First-principles data

Within PBE, a (110) slab of RhRe (about 10 Å thick ({100} on the underlying cubic axes), with Cu for the outermost Rh) is found to have an average distance from each atom to its closest neighbor of 2.596 Å, an out-of-plane distance between the outermost atoms of 7.493 Å and a minimum distance d$_{min}$ from a substitution site to any atom in the rest of the slab of 2.612 Å.
Within r2SCAN, In$_{4}$AgNi (I422) is found to have a volume per atom of 20.3 Å^3/atom.